{"compound": "monoclinic Co₃Ni₅Si₈ (cobalt nickel silicide)", "space_group": "Pm, no. 6", "method": "RPBE", "remark": "doubtful: it includes the strain energy of another functional's geometry", "formation energy [eV per atom]": -0.47}
{"compound": "tetragonal ordered Hf₀.₇₅Zr₀.₂₅O₂", "space_group": "P4̄m2, no. 115", "method": "r²SCAN+rVV10", "formation energy [eV per atom]": -3.92}
{"compound": "Cd5Zn3Te8", "space_group": "Cm", "method": "PBE+D3", "formation energy [eV per atom]": -0.32}
{"compound": "rhombohedral BeMg₃Hg₃Se₇ (beryllium magnesium mercury selenide)", "space_group": "R3m, no. 160", "method": "LDA", "formation energy [eV per atom]": -0.67}
{"compound": "trigonal Mo₂Ta₂TiSe₁₀ (molybdenum tantalum titanium selenide)", "space_group": "P3m1, no. 156", "method": "vdW-DF-cx", "formation energy [eV per atom]": -0.72}
{"compound": "Mn2NCl", "space_group": "P3m1", "method": "GGA-PBE", "remark": "doubtful: it includes the strain energy of another functional's geometry", "formation energy [eV per atom]": -0.32}
{"compound": "tetragonal Y₂AsPS₈", "space_group": "I4̄m2, no. 119", "method": "GGA-PBEsol", "formation energy [eV per atom]": -0.91}
{"compound": "monoclinic PtNi₃Ge₂Si₂", "space_group": "Pm, no. 6", "method": "GGA-PBEsol", "remark": "doubtful: it includes the strain energy of another functional's geometry", "formation energy [eV per atom]": -0.51}